First-principles data

an O vacancy near the interface of Al2O3 on In0.5Ga0.5As(110), 0.3 Å into the amorphous Al2O3 from interface 1, the upper (110) face of In0.5Ga0.5As against Al2O3, at a site bonded to 2 Al + 1 Ga / r²SCAN (remark: one site in one model; one charge is only metastable; includes a wider rearrangement of the stack; the carrier is trapped on other atoms nearby; not converged with the cell's size; the same calculation in HSE06 missed its lab check) / trap energy E_T − E_V for the +1/0 transition, with respect to the In0.5Ga0.5As valence band: -0.26 eV
interstitial H near the pseudomorphic In0.5Ga0.5As/InP(001) interface, 3.1 Å from interface 1 on the In0.5Ga0.5As side, binds 1 As when charged +1 and 1 Ga when charged -1 / TASK (remark: one site in one model; a metastable level in HSE06; the same calculation in HSE06 missed its lab check) / trap energy E_T − E_V for the 0/-1 transition, with respect to the In0.5Ga0.5As valence band: 0.27 eV